Calculated properties

Formula	Space group	Case	Functional	Remark	Result
Co diffusion along the Σ13 (320)[001] symmetric tilt grain boundary in fcc Cu	-	-	RPBE	the same calculation in r2SCAN missed its lab check	segregation energy from its most stable site in bulk Cu (negative if bound) 0.06 eV
Si(100)-(2×1), with one H on each dimer atom	-	band of the symmetric B-Cl stretch of Cl bonded to B (mixed with the Si-B stretch of B bonded to two Cl and Si; the higher in wavenumber of 2 such; one mode per cell) at the reacting site after the step Si-H* + BCl3 → Si-BCl2* + HCl, 1.2 nm² cell	PBEsol	the product may have lower forms	mean length of the stretching bonds 1.748 Å
Al7BN8	Cm	Fe on Al's site, an ordered alloy, on the 4b site with 4 N neighbours at a mean 1.90 Å	HSE06	less sure for a partly filled d or f shell; a charge may not be stable; the carriers may be the host's own; the host's gap may be too narrow; this method missed its lab check	transition level above valence band (-1/-2) 4.75 eV; transition level below conduction band (-1/-2) 0.30 eV
CH$_3$CHI adsorbed on the Pt(111) surface	-	-	RPBE//rev-vdW-DF2	the same calculation in rev-vdW-DF2 missed its lab check	formation energy (against CH4(g), HI(g) and H2(g)) 1.67 eV
single Sr atom on free-standing ML 1H-MoSe$_2$ with one empty Se column	-	-	r2SCAN+rVV10	not checked against measurements; assumes that the spin changes freely	barrier to pass through the sheet from where it lands 4.03 eV
an O vacancy near the interface of Si2N2O on Si(001)	-	4.0 Å into the amorphous Si2N2O from interface 1, at a site bonded to 2 Si	HSE06	one site in one model	net spin moment (charge state 0) 0.00 μB; shortest distance across the vacancy, Si-Si (charge state 0) 2.55 Å
gaseous CF3COOH	-	name: trifluoroacetic acid	binary-encounter-Bethe (BEB) theory on G0W0 levels//ωB97X-D3(BJ)	not checked against measurements	electron-impact ionization rate coefficient (Maxwellian electrons, kT = 2 eV) 3.6e-17 m³/s; electron-impact ionization rate coefficient (Maxwellian electrons, kT = 3 eV) 5e-16 m³/s; electron-impact ionization rate coefficient (Maxwellian electrons, kT = 5 eV) 5.2e-15 m³/s; electron-impact ionization rate coefficient (Maxwellian electrons, kT = 10 eV) 4e-14 m³/s
α-cristobalite SiO$_2$(101) slab bearing 4.9 single silanols (≡Si-OH) per square nanometer of surface	-	band of the bend of CH bonded to two C and Hf (the 7th highest in wavenumber of 7 such; 2 modes per cell) at the reacting site after the step O-H* + Hf(MeCp)2Me(OMe) → O-Hf(MeCp)Me(OMe)* + MeCpH, supercell cross-section 1.6 nm²	PBEsol	such values missed their lab check in r2SCAN+rVV10; the product may have lower forms	harmonic wavenumber (intensity-weighted mean) 796 cm-1
a free-standing (101) film of 8 cation layers cut from polar orthorhombic (Pca21) ZrO2	-	polar axis c, with 1 H2O taken up on each face per 37 Å² cell	one-shot HSE06 on r2SCAN+rVV10 orbitals and geometries	not checked against measurements; the bare film is only metastable; it may have no barrier to the lower form; sensitive to the arrangement of H; only metastable	change in ionisation energy from the bare film (from the bulk band edge, mean of both faces) 0.20 eV
interstitial In near the interface of amorphous HfO2 on amorphous In3GaZn2O8	-	6.2 Å into the amorphous In3GaZn2O8 from interface 2, bonded to 6 O at charge +3, Fermi level at the VBM of amorphous In3GaZn2O8, against tetragonal In	r²SCAN	one site in one model; includes a wider rearrangement of the stack; the defect moves or rebonds away from this site; not converged with the cell's size; not checked against measurements	formation energy (charge +3) -4.61 eV
amorphous Ga-Zn oxide (Ga:Zn = 5:1)	-	O atom (bonded to 3 Ga at 1.87 to 2.04 Å), defect-free, quenched sample 5	HSE06 on r2SCAN geometries	such values missed their lab check; a learned potential made the glass	quadrupole coupling C_Q of ¹⁷O 4.85 MHz
Ge-Ge bond oxidation by aqueous Br$_2$ in wet etching of germanium (modeled as a Ge(GeH$_3$)(OH)$_2$-GeH$_3$ cluster)	-	3 additional explicit water molecules, 1 M etchant, single-step oxidation	ωB97M-V/C-PCM//B3LYP-D4	this method missed its lab check; ωB97M-V's barriers for Ge and SiGe are far above those from measured etch rates	Gibbs energy barrier at 25 °C (largest rise from the reactants or any minimum reached first) 82.9 kJ/mol; log10 of the Eyring rate per bond in s⁻¹ (25 °C, 1 mol/L of etchant) -1.7